HSEsol gives NaLiCuAs (Ama2) a volume of 18 Å³ per atom.
rev-vdW-DF2 gives Hf substituting for Zr in beta-ZrSi (Cmcm) (1 in 12) (remark: doubtful: it includes the strain energy of another functional's geometry) a substitution energy of 0.3 eV.
PBEsol gives Si_I (site 2 of 4) in triclinic AuNaI4O12 (No. 1) (on 1 of 8 sublattice sites) a net spin moment of the cell of 1 μB and a largest spin moment on one atom of 0.179 μB.
PET-OMat-S (machine-learned potential) gives tetragonal ordered W0.5Mo0.5Pd2 (No. 123) a shear modulus (Hill average) of 82.74 GPa, a Young's modulus (Hill average) of 217.2 GPa, an elastic constant C11 of 358.9 GPa, an elastic constant C12 of 78.01 GPa, an elastic constant C13 of 148.8 GPa and an elastic constant C33 of 270.8 GPa.
r2SCAN gives Va_Rh⁰ in tetragonal Rh2LaB2N (No. 139) (30-atom supercell) a density of states within about 0.4 eV of the Fermi level of 0.238 states/eV per atom.
PBEsol gives the (100) facet of tetragonal Bi2CoHf4 (No. 140) (t_film = 10.9 Å) a surface energy of 1.4 J/m².
r2SCAN gives Al_Pt⁰ (next to 2 Al, 1 Ge, 4 Pt and 4 Sc) in orthorhombic AlPt4Sc2Ge (No. 38) (24-atom supercell) a density of states within about 0.4 eV of the Fermi level of 0.317 states/eV per atom.
HSE06 predicts that the (10-11) facet of trigonal Zn2MgN2 (No. 164) (t_film = 10.2 Å) has a mean distance to the nearest neighbour of 2.052 Å, a distance between the film's outermost nuclei of 9.151 Å and a shortest distance between two atoms of 1.957 Å.
HSE06 predicts that AlSeO4F (P-1) has a theoretical widest gap near the Fermi level of 5.794 eV and a theoretical gap between filled and empty levels of 5.794 eV.
PBEsol+U gives tetragonal NiCaCN (No. 129) a density of states within about 0.4 eV of the Fermi level of 0.297 states/eV per atom.
r2SCAN predicts that the (110) facet of tetragonal Co4Cr (No. 87) (t_film = 11.6 Å) (remark: doubtful) has a density of states within about 0.2 eV of the Fermi level of 1.007 states/eV per atom, a spin polarisation near the Fermi level of -25.29 % and a largest spin moment on one atom of 2.844 μB.
HSE06 gives the (110) surface of Ti3Cu2Ga (P4/mmm) (7.9 Å film) (remark: doubtful: it includes the strain energy of another functional's geometry) a surface energy of 1.8 J/m².
PBEsol gives the (110) surface of Pt4Sn (I4/m) (8.9 Å film) a theoretical band gap of 0.0 eV.
PBEsol gives the (010) facet of orthorhombic HgCd2O3 (No. 44) (t_film = 16.2 Å) an electron affinity of 5.7 eV.
rev-vdW-DF2 predicts that a neutral Au vacancy (site 2 of 2) in Ba6PtAu2P (R3) (40-atom cell, from the pure elements) (remark: doubtful: it includes the strain energy of another functional's geometry) has a formation energy of 1.2 eV.
LDA predicts that InGaS3 (Cmc21) has a median energy of the optical transitions of 5.281 eV.